First-principles data

According to HSE06 on r2SCAN geometries, an O atom (neighbours Ga at 1.87 Å (which has 4 O), In at 2.07 Å (5 O), In at 2.14 Å (5 O); 2.31 Å from the defect) at an O vacancy holding one H (charge +1; as H on metal; the missing O was bonded to 2 In and 1 Ga; nearest metals Ga at 1.9 Å, In at 2.1 Å, In at 2.5 Å, Ga at 3.5 Å and In at 3.5 Å) in amorphous InGaZnO4 quenched at 270 K/ps (remark: such values missed their lab check; a learned potential made the glass) has a quadrupole coupling C_Q of ¹⁷O of 5.44 MHz and a field-gradient asymmetry η of 0.22.